Simulation summary

ωB97M-V//ωB97X-D3(BJ) gives the gas-phase dissociation Ir(CO)4⁻ → Ir(CO)3⁻ + CO (remark: not checked against measurements) a 0 K dissociation energy of 1.69 eV. ωB97M-V//ωB97X-D3(BJ) predicts that the gas-phase dissociation MoO2Me⁺ → MoO2⁺ + CH3 (remark: not checked against measurements) has a 0 K dissociation energy of 2.99 eV. ωB97M-V//ωB97X-D3(BJ) gives the gas-phase dissociation TiF4(NHMe2)⁺ (in loosely held pieces) → TiF4⁺ + HNMe2 (remark: not checked against measurements) a 0 K dissociation energy of 6.52 eV. ωB97M-V//ωB97X-D3(BJ) gives the gas-phase dissociation AlCl2(NiPr2)⁺ → AlCl(NiPr2)⁺ + Cl (remark: not checked against measurements) a 0 K dissociation energy of 3.45 eV. ωB97M-V//ωB97X-D3(BJ) predicts that the gas-phase dissociation AlCl2(OSiMe3)⁻ → AlCl(OSiMe3) + Cl⁻ (remark: not checked against measurements) has a 0 K dissociation energy of 2.45 eV. ωB97M-V//ωB97X-D3(BJ) gives the gas-phase dissociation TaF4(OiPr)⁺ → TaF4 + OiPr⁺ (rearranged) (remark: not checked against measurements) a 0 K dissociation energy of 0.08 eV. ωB97M-V//ωB97X-D3(BJ) predicts that ZrClBr⁻(g) → ZrCl⁻(g) + Br(g) (remark: not checked against measurements; a ground state's spin is unsure) has a 0 K dissociation energy of 5.09 eV. ωB97M-V//ωB97X-D3(BJ) gives the gas-phase dissociation AlMeI2⁻ → AlMeI⁻ + I (remark: not checked against measurements) a 0 K dissociation energy of 2.78 eV. ωB97M-V//ωB97X-D3(BJ) gives the gas-phase dissociation ZnBr⁻ → Zn + Br⁻ (remark: not checked against measurements) a 0 K dissociation energy of 0.55 eV. ωB97M-V//ωB97X-D3(BJ) gives gas-phase bond cleavage in AlFCl⁻ yielding AlCl + F⁻ (remark: not checked against measurements) a 0 K dissociation energy of 3.38 eV. ωB97M-V//ωB97X-D3(BJ) predicts that IrCl₂Br₂⁻(g) → IrCl₂Br⁻(g) + Br(g) (remark: not checked against measurements; a ground state's spin is unsure) has a 0 K dissociation energy of 2.73 eV. ωB97M-V//ωB97X-D3(BJ) predicts that Br⁺ elimination from SiFBrI₂⁺ in vacuum to yield SiFI₂ (remark: not checked against measurements) has a 0 K dissociation energy of 5.94 eV.